Calculated properties

1. HF attack with Si–N bond breaking at the SiF₂-NH site of a SiF₂NH(SiH₂NH) ring cluster representing silicon nitride in aqueous medium, 3 further explicit waters, etchant at 1 mol/L, associative path: ωB97M-V/C-PCM//B3LYP-D4 (remark: this method missed its lab check; ωB97M-V's Si-N barriers are far below those from measured etch rates) activation free energy at 25 °C (largest rise from the reactants or any earlier minimum) 37.2 kJ/mol, log10 of the pseudo-first-order Eyring rate constant per bond in s⁻¹ at 25 °C and 1 mol/L etchant 6.3
2. gaseous SiMe2(OEt), name: ethoxodimethylsilicon: binary-encounter-Bethe (BEB) theory on G0W0 levels//ωB97X-D3(BJ) (remark: not checked against measurements) Maxwell-averaged electron ionisation rate coefficient ⟨σv⟩ at T_e = 2 eV 6e-16 m³/s, Maxwell-averaged electron ionisation rate coefficient ⟨σv⟩ at T_e = 3 eV 4e-15 m³/s, Maxwell-averaged electron ionisation rate coefficient ⟨σv⟩ at T_e = 5 eV 2.4e-14 m³/s, Maxwell-averaged electron ionisation rate coefficient ⟨σv⟩ at T_e = 10 eV 1.2e-13 m³/s
3. added Rh atom in a-Hf₂Si₂O₅N₂, charge +1, mean over cells' lowest sites: DFT-r2SCAN (remark: a learned potential made the glass) Bader charge of Rh 0.45 e, total magnetization 0.0 Bohr magnetons
4. monoclinic HfO2 (P21/c), Si on Hf's site next to W on Hf's site, charge -1, spin 1/2, about C1 symmetry, nucleus: W with 7 O at 2.04 to 2.18 Å, part of the defect and with the most spin: r2SCAN on HSE06 geometries (remark: may be spin-contaminated) site spin magnetisation (Voronoi-cell integration) 1.455 electrons
5. rutile SnO2 (P42/mnm), Ni on Sn's site, charge -2, spin 1, about D2h symmetry, nucleus: Sn with 6 O at 2.01 to 2.10 Å, 3.14 Å from the atom with the most spin, mean of 2 alike: PBEsol on HSE06 geometries (remark: not a gapped ground state in this method) site spin magnetisation (Voronoi-cell integration) -0.002 electrons
6. EtSH adsorbed on bare Nb(110), coverage 0.81 per nm², intact: rev-vdW-DF2 (remark: the same calculation in r2SCAN+rVV10 missed its lab check; at best metastable, as a reacted form is lower in r2SCAN+rVV10) E_ads (negative for stable adsorption) -1.60 eV
7. rutile TiO₂ codoped with 1 Pb_Ti and 2 F_O per 16 f.u., lowest arrangement found, stress-free, space group C2, the ideal rutile cell's axes a ≤ b, single domain at 0 K and fixed strain: DFT (LDA) (remark: the same calculation in r2SCAN+rVV10 missed its lab check; the rutile cell can't hold a distortion that may lower it; the gap is narrow, which makes responses unsure; undoped rutile TiO2 comes out much too soft) min. principal dielectric constant (static) 88.8, intermediate principal component of the diagonalized static dielectric tensor 151, static dielectric constant ε_s (largest principal component) 213
8. CH₃CH₂OH* → CH₃CHOH* + H* on Ru(0001) precovered with 5.9 CH₃/nm², 1.02 nm² cell: optB88-vdW//rev-vdW-DF2 (remark: not checked against measurements) reaction energy with each species adsorbed separately 0.00 eV